Simulation summary

* transition state of the gas-phase reaction Si(CH3)3(NHSi(CH3)3) + Si(NH2)4 → Si(CH3)3(NH2) + Si(CH3)3(NHSi(NH2)3), singlet path; second reactant: a molecular model of an amino group; surface modeled: silicon nitride: ωB97X-D3(BJ) magnitude of the imaginary wavenumber 82 1/cm, Hirshfeld fragment charge (first reactant) 0.15 e
* protolysis transition state (TiF4 + CH3CH(CH3)OH → Ti(CH3CH(CH3)O)F3 + HF, gas phase), on the singlet surface: ωB97X-D3(BJ) magnitude of the imaginary wavenumber 600 1/cm, Hirshfeld fragment charge (first reactant) -0.15 e
* the transition state of the gas-phase protolysis Mo(CH2CHCH2)Cp(CO)2 + HI → Mo(CH2CHCH2)I(CO)2 + CpH, singlet path: ωB97X-D3(BJ) magnitude of the imaginary wavenumber 224 1/cm, d(Mo–H) of the additional bond between the reactants 2.12 Å, Mayer bond order of the extra molybdenum–hydrogen bond connecting the two reactant fragments 0.17, Hirshfeld fragment charge (first reactant) 0.49 e
* the transition state of the gas-phase oxidative addition Pt(CH3)2(CO) + H2 → PtH2(CH3)2(CO), triplet path, step 2 of 2: ωB97X-D3(BJ) magnitude of the imaginary wavenumber 798 1/cm, Hirshfeld fragment charge (first reactant) 0.03 e, net spin population on the first reactant fragment 1.80
* the transition state of the gas-phase reaction Ru(tmm)(CO)2 + C6H5OH → RuH(OC6H5)(tmm)(CO)2, triplet path; second reactant: a molecular model of a phenolic hydroxyl; surface modeled: an oxidised carbon mask, or a resist; tmm: trimethylenemethane: ωB97X-D3(BJ) magnitude of the imaginary wavenumber 1240 1/cm, Hirshfeld fragment charge (first reactant) 0.10 e, net spin population on the first reactant fragment 1.48
* BCl3 + HCOOH → BCl2OCHO + HCl TS (protolysis, gas phase), on the singlet surface: ωB97X-D3(BJ) magnitude of the imaginary wavenumber 353 1/cm, Hirshfeld fragment charge (first reactant) -0.10 e
* the transition state of the gas-phase reaction WCl5 + Si(OH)(CH3)(OSiH3)2 → W(OSi(CH3)(OSiH3)2)Cl4 + HCl, doublet path; second reactant: a molecular model of a silanol beside a methyl; surface modeled: a low-k organosilicate: ωB97X-D3(BJ) magnitude of the imaginary wavenumber 979 1/cm, Hirshfeld fragment charge (first reactant) 0.01 e, net spin population on the first reactant fragment 0.99
* the transition state of the gas-phase reaction Mo(MeCp)(CO)(NO) + Si(NH2)4 → MoH(NHSi(NH2)3)(MeCp)(CO)(NO), singlet path; second reactant: a molecular model of an amino group; surface modeled: silicon nitride: ωB97X-D3(BJ) magnitude of the imaginary wavenumber 1154 1/cm, d(C–H) of the additional bond between the reactants 1.70 Å, Mayer bond order of the extra carbon–hydrogen bond connecting the two reactant fragments 0.23, Hirshfeld fragment charge (first reactant) 0.14 e
* the transition state of the gas-phase protolysis MoOF4 + CH3OH → MoO(CH3O)F3 + HF, singlet path: ωB97X-D3(BJ) magnitude of the imaginary wavenumber 728 1/cm, Hirshfeld fragment charge (first reactant) -0.10 e
* transition state of the gas-phase protolysis Ru(EtCp)2 + HCl → Ru(EtCp)Cl + EtCpH, singlet path; EtCpH: 1-ethylcyclopentadiene: ωB97X-D3(BJ) magnitude of the imaginary wavenumber 332 1/cm, Hirshfeld fragment charge (first reactant) 0.49 e
* transition state for CH3CH2SH + cyclo[OSiH2OSiH2OSiH2OSiH2] → CH3CH2SSiH2OSiH2OSiH2OSiH2OH in the gas phase, singlet path; second reactant: a molecular model of a siloxane ring of four Si; surface modeled: silica: ωB97X-D3(BJ) magnitude of the imaginary wavenumber 524 1/cm, Hirshfeld fragment charge (first reactant) 0.01 e
* TS(NbF5 + SiHCl3 → Nb(SiCl3)F4 + HF, gas-phase silylation), on the singlet surface: ωB97X-D3(BJ) magnitude of the imaginary wavenumber 655 1/cm, d(Nb–H) of the additional bond between the reactants 2.13 Å, Mayer bond order of the extra niobium–hydrogen bond connecting the two reactant fragments 0.13, d(Nb–Cl) of the additional bond between the reactants 2.78 Å, Mayer bond order of the extra niobium–chlorine bond connecting the two reactant fragments 0.35, Hirshfeld fragment charge (first reactant) -0.11 e
* MoOCl4 + BH3 → MoH(BH2O)Cl4 addition transition state in the gas phase, step 1 of the 2-step path with 2S+1 = 1: ωB97X-D3(BJ) magnitude of the imaginary wavenumber 138 1/cm, Hirshfeld fragment charge (first reactant) 0.19 e
* transition state of the gas-phase protolysis Ir(Me-amd)(CO)2 + N2H4 → Ir(NH2NH)(CO)2 + HMe-amd, singlet path; HMe-amd: N,N'-dimethylacetamidine, Me-amd: N,N'-dimethylacetamidinate: ωB97X-D3(BJ) magnitude of the imaginary wavenumber 1082 1/cm, Hirshfeld fragment charge (first reactant) -0.04 e
* transition state of the gas-phase reaction MoOF4 + SiH3OH → Mo(OSiH3)(OH)F4, singlet path; second reactant: a molecular model of a lone silanol, in its smallest model; surface modeled: silica: ωB97X-V magnitude of the imaginary wavenumber 1324 1/cm, Hirshfeld fragment charge (first reactant) 0.00 e
* the transition state of the gas-phase protolysis B(CH3)3 + HCOOH → B(CH3)2(OCHO) + CH4, singlet path: ωB97X-D3(BJ) magnitude of the imaginary wavenumber 1230 1/cm, Hirshfeld fragment charge (first reactant) -0.09 e
* transition state of the gas-phase silylation Rh(hfac)(CO)2 + Si2H6 → Rh(SiH3)(CO)2 + SiH3OC(CF3)(CHC(CF3)(O)), singlet path, step 1 of 2; hfac: hexafluoroacetylacetonate: ωB97X-D3(BJ) magnitude of the imaginary wavenumber 223 1/cm, d(Rh–Si) of the additional bond between the reactants 2.79 Å, Mayer bond order of the extra rhodium–silicon bond connecting the two reactant fragments 0.32, Hirshfeld fragment charge (first reactant) 0.09 e
* transition state for the gas-phase ligand-exchange reaction WCl5 + Zn(C2H5)2 → W(C2H5)Cl4 + Zn(C2H5)Cl, doublet pathway: ωB97X-D3(BJ) magnitude of the imaginary wavenumber 29 1/cm, Hirshfeld fragment charge (first reactant) 0.15 e, net spin population on the first reactant fragment 0.99
* BCl3 + H2O2 → BCl2OOH + HCl TS (protolysis, gas phase), on the singlet surface: ωB97X-D3(BJ) magnitude of the imaginary wavenumber 1155 1/cm, Hirshfeld fragment charge (first reactant) -0.09 e
* MoO2F2 + SiH2Cl2 → MoO(SiH2ClO)ClF2 addition transition state in the gas phase, on the singlet surface: ωB97X-D3(BJ) magnitude of the imaginary wavenumber 185 1/cm, Hirshfeld fragment charge (first reactant) 0.03 e
* transition state of the gas-phase silylation Ir(acac)(cod) + SiH4 → Ir(SiH3)(cod) + Hacac, singlet path, step 2 of 2; Hacac: acetylacetone (enol), acac: acetylacetonate, cod: 1,5-cyclooctadiene: ωB97X-D3(BJ) magnitude of the imaginary wavenumber 152 1/cm, d(Ir–H) of the additional bond between the reactants 1.58 Å, Mayer bond order of the extra iridium–hydrogen bond connecting the two reactant fragments 0.76, Hirshfeld fragment charge (first reactant) 0.12 e
* the transition state of the gas-phase protolysis MoH2Cp2 + HCl → MoH2CpCl + CpH, singlet path: ωB97X-D3(BJ) magnitude of the imaginary wavenumber 274 1/cm, Hirshfeld fragment charge (first reactant) 0.52 e
* transition state of the gas-phase abstraction Ru(dmbd)(CO)3 + CH3 → Ru(CH3C(CH2)C(CH2)CH2)(CO)3 + CH4, doublet path; dmbd: 2,3-dimethylbutadiene: ωB97X-D3(BJ) magnitude of the imaginary wavenumber 1802 1/cm, Hirshfeld fragment charge (first reactant) 0.01 e, net spin population on the first reactant fragment 0.48
* the transition state of the gas-phase abstraction Ru(PhEt)(chd) + OH → Ru(cyclo[CH2CHCHCHCHCH])(PhEt) + H2O, doublet path; PhEt: ethylbenzene, chd: 1,3-cyclohexadiene: ωB97X-D3(BJ) magnitude of the imaginary wavenumber 1638 1/cm, d(Ru–O) of the additional bond between the reactants 2.12 Å, Mayer bond order of the extra ruthenium–oxygen bond connecting the two reactant fragments 0.47, Hirshfeld fragment charge (first reactant) 0.16 e, net spin population on the first reactant fragment 0.92
* SiHCl3 + HN(CH3)2 → SiHCl2N(CH3)2 + HCl TS (protolysis, gas phase), on the singlet surface: ωB97X-D3(BJ) magnitude of the imaginary wavenumber 88 1/cm, Hirshfeld fragment charge (first reactant) -0.31 e
* TS(Co(CH2CHCH2)(CO)3 + Si2H6 → Co(SiH3)(CO)3 + SiH3CH2CHCH2, gas-phase silylation), on the singlet surface: ωB97X-D3(BJ) magnitude of the imaginary wavenumber 272 1/cm, d(Co–Si) of the additional bond between the reactants 2.42 Å, Mayer bond order of the extra cobalt–silicon bond connecting the two reactant fragments 0.46, d(C–Si) of the additional bond between the reactants 2.61 Å, Mayer bond order of the extra carbon–silicon bond connecting the two reactant fragments 0.14, Hirshfeld fragment charge (first reactant) 0.03 e
* gas-phase transition state leading from IrCl3 and H2 to the oxidative-addition product IrH2Cl3, step 2 of the 2-step path with 2S+1 = 1: ωB97X-D3(BJ) magnitude of the imaginary wavenumber 373 1/cm, Hirshfeld fragment charge (first reactant) -0.10 e
* transition state of the gas-phase reaction HfCpCl3 + HOSiH2OSiH2OH → Hf(OSiH2OSiH2OH)CpCl2 + HCl, singlet path; second reactant: a molecular model of a pair of neighbouring silanols; surface modeled: silica: ωB97X-D3(BJ) (remark: another of the model's groups binds in the highest saddle, which may lie too low) magnitude of the imaginary wavenumber 74 1/cm, d(Hf–O) of the additional bond between the reactants 2.33 Å, Mayer bond order of the extra hafnium–oxygen bond connecting the two reactant fragments 0.36, Hirshfeld fragment charge (first reactant) 0.05 e
* [SiCl3(CH2CH2CH3)···SiF(OSiH3)3]‡ transition state on the gas-phase pathway to SiFCl2(CH2CH2CH3) + SiCl(OSiH3)3, singlet path; second reactant: a molecular model of a fluoride; surface modeled: silica: ωB97X-D3(BJ) magnitude of the imaginary wavenumber 132 1/cm, Hirshfeld fragment charge (first reactant) 0.02 e
* the transition state of the gas-phase oxidative addition IrCl(CO)3 + H2 → IrH2Cl(CO)3, singlet path: ωB97X-D3(BJ) magnitude of the imaginary wavenumber 217 1/cm, Hirshfeld fragment charge (first reactant) -0.07 e
* transition state of the gas-phase protolysis Ni(CH2CHCH2)Cp + N2H4 → Ni(NH2NH)Cp + CH3CHCH2, on the singlet surface: ωB97X-D3(BJ) magnitude of the imaginary wavenumber 1447 1/cm, Hirshfeld fragment charge (first reactant) -0.03 e
* transition state for the gas-phase ligand-exchange reaction Co(CH2CHCH2)(CO)3 + Zn(C2H5)2 → Co(C2H5)(CO)3 + Zn(CH2CHCH2)(C2H5), on the singlet surface: ωB97X-D3(BJ) magnitude of the imaginary wavenumber 58 1/cm, d(Co–Zn) of the additional bond between the reactants 2.29 Å, Mayer bond order of the extra cobalt–zinc bond connecting the two reactant fragments 0.42, Hirshfeld fragment charge (first reactant) -0.12 e